| compound | space group | system | method | remark | isotropic ¹⁷⁷Hf hyperfine coupling a [MHz] | axial ¹⁷⁷Hf hyperfine coupling b (A∥ = a + 2b) [MHz] |
|---|---|---|---|---|---|---|
| monoclinic hafnium oxide | P2$_1$/c | fluorine at the oxygen position next to zirconium at the hafnium position (FO–ZrHf), charge 0, spin 1/2, on the O site with 3 Hf at a mean 2.08 Å, about C1 symmetry, nucleus: Hf with 7 O at 2.03 to 2.25 Å, 3.37 Å from the atom with the most spin | PBEsol on HSE06 geometries | hardly checked against measurements for such a metal; the isotropic part lacks core polarization | -3.73 | 1.01 |